DFT results

AuCuNi₆ [P2/c], superlattice, 2/2 stacking by MACE-MPA-0 (machine-learned potential) => G_VRH 72.40 GPa, E_VRH 190.9 GPa, isotropic Poisson ratio (VRH) 0.318, polycrystalline longitudinal elastic wave velocity v_l 5.047 km/s, S-wave velocity of the polycrystalline material 2.606 km/s, θ_D from the mean sound velocity 380.1 K
C₂HfN₂TaTi₂ [C2/m], superlattice, 2/2 stacking by PET-OMAD-S (machine-learned potential) => G_VRH 169.6 GPa, E_VRH 418.8 GPa, isotropic Poisson ratio (VRH) 0.235, polycrystalline longitudinal elastic wave velocity v_l 6.969 km/s, S-wave velocity of the polycrystalline material 4.103 km/s, θ_D from the mean sound velocity 619.2 K
Al₂Co₂FeHfIr₂ [P-4m2] by MACE-MPA-0 (machine-learned potential) => G_VRH 72.12 GPa, E_VRH 194.1 GPa, single-crystal elastic constant C11 330.5 GPa, single-crystal elastic constant C12 106.0 GPa, single-crystal elastic constant C13 193.7 GPa, single-crystal elastic constant C33 235.7 GPa
Nb₃Ta₃Zn₂ [R32], superlattice, 1/1 stacking by SevenNet-0 (machine-learned potential) => G_VRH 34.28 GPa, E_VRH 96.47 GPa, maximum phonon frequency at Γ (simulation cell) 219.4 cm-1, isotropic Poisson ratio (VRH) 0.407, polycrystalline longitudinal elastic wave velocity v_l 4.366 km/s, S-wave velocity of the polycrystalline material 1.730 km/s
AlAg [P-3m1], 2 + 2 superlattice by EAM (force field) (remark: doubtful: it relaxed to a cell whose proportions differ from the given one's by over 8%) => G_VRH 27.90 GPa, E_VRH 76.12 GPa, isotropic Poisson ratio (VRH) 0.364, polycrystalline longitudinal elastic wave velocity v_l 4.452 km/s, S-wave velocity of the polycrystalline material 2.057 km/s, θ_D from the mean sound velocity 268.4 K
BCGePTi₄ [P-6m2], superlattice, 2/2 stacking by PET-OMat-S (machine-learned potential) => G_VRH 96.77 GPa, E_VRH 238.8 GPa, single-crystal elastic constant C11 245.5 GPa, single-crystal elastic constant C12 88.94 GPa, single-crystal elastic constant C13 98.30 GPa, single-crystal elastic constant C33 290.7 GPa
Ir₄PdV [C2/m] by MACE-MPA-0 (machine-learned potential) => G_VRH 154.6 GPa, E_VRH 397.7 GPa, maximum phonon frequency at Γ (simulation cell) 196.6 cm-1, isotropic Poisson ratio (VRH) 0.287, polycrystalline longitudinal elastic wave velocity v_l 5.362 km/s, S-wave velocity of the polycrystalline material 2.932 km/s
AlCoFeGaNi₂Ti₂ [Pmm2], superlattice, 1/1 stacking by SevenNet-0 (machine-learned potential) => G_VRH 30.77 GPa, E_VRH 87.41 GPa, maximum phonon frequency at Γ (simulation cell) 306.1 cm-1, isotropic Poisson ratio (VRH) 0.421, polycrystalline longitudinal elastic wave velocity v_l 5.649 km/s, S-wave velocity of the polycrystalline material 2.091 km/s